| compound | space group | theory | electronic DOS in a window of about ±0.2 eV centered on the Fermi energy [states/eV per atom] |
|---|---|---|---|
| orthorhombic Si6Ta2W | C222, #21 | r²SCAN | 0.267 |